VO2 (Cmcm), (010) surface, 10.4 Å film / DFT (r2SCAN) / electron affinity 3.67 eV
ordered InGaS₀.₅Te₂.₅(010) surface (Cm, #8), slab thickness = 6.2 Å / hybrid DFT (HSE06) (remark: doubtful: the cells may differ in a second way, such as a distortion that only some of them made, so their differences needn't come from the stated change) / electron affinity 3.83 eV
Li2O (Fm-3m), (110) surface, 4.9 Å film / PBEsol+D3(BJ) / electron affinity 1.69 eV
Tl₂PtCl₄Br₂(101) surface (I4/mmm, #139), slab thickness = 22.8 Å / HISS / electron affinity 4.74 eV
Sr₂AlBiO₆(100) surface (I4/m, #87), slab thickness = 11.1 Å / hybrid DFT (HSE06) / electron affinity 5.01 eV
Na₂CdSnS₄(100) surface (I4̄, #82), slab thickness = 6.4 Å / DFT (PBEsol) / electron affinity 3.90 eV
TlCdBr₃(001) surface (Pnma, #62), slab thickness = 15.2 Å / DFT (r2SCAN) / electron affinity 3.23 eV
pyroxene-type BiGaO₃(001) surface, slab thickness = 9.9 Å / r2SCAN+SOC / electron affinity 2.84 eV
CsIF₆(112̄0) surface (R3̄, #148), slab thickness = 8.1 Å / AM05 / electron affinity 3.31 eV
ordered LaP₀.₂As₀.₈(010) surface (Immm, #71), slab thickness = 6.1 Å / HISS (remark: doubtful: this k-mesh is coarse for a metal) / electron affinity 3.39 eV
SiC, P substituting for Si in a sheet, 6.25% P / DFT (PBEsol) / electron affinity 2.99 eV
RhPCl₂ (P3m1, #156), 2D form, 3 layers thick / HISS (remark: doubtful) / electron affinity 6.14 eV
CaHgI2 (R-3m), (11-20) surface, 15.4 Å film / DFT-LDA / electron affinity 2.89 eV
Pt2SSe3, sheet / r2SCAN+rVV10 (remark: doubtful) / electron affinity 4.64 eV
Sc2Se3 (P21/m), (010) surface, 9.5 Å film / DFT (PBEsol) / electron affinity 4.42 eV
NaPSe₃(100) surface (P1̄, #2), slab thickness = 11.8 Å / DFT (r2SCAN) / electron affinity 4.18 eV
HgZnTe2 (Pna21), (100) surface, 11.5 Å film / hybrid DFT (HSE06) / electron affinity 3.89 eV
KGaPo2 (I4/mcm), (101) surface, 5.5 Å film / HISS / electron affinity 2.56 eV
SrSn₂Se₃, (010) slab, with a thickness of about 11 Å, orientation given in the ordered crystal's own axes / DFT (PBEsol) / electron affinity 3.68 eV
NaScS₂(112̄0) surface (R3̄m, #166), slab thickness = 3.7 Å / DFT-LDA / electron affinity 3.43 eV
KCuCl₂(112̄0) surface (R3̄m, #166), slab thickness = 9.7 Å / HISS / electron affinity 1.63 eV
KAgSe(100) surface (P4/nmm, #129), slab thickness = 4.4 Å / DFT (r2SCAN) / electron affinity 1.72 eV
LiMgInO₃(010) surface (Imm2, #44), slab thickness = 10.7 Å / SCAN / electron affinity 2.81 eV
TiP₂O₆F₂ (P3̄m1, #164), 2D form, 3 layers thick / HSE06+D3 / electron affinity 4.93 eV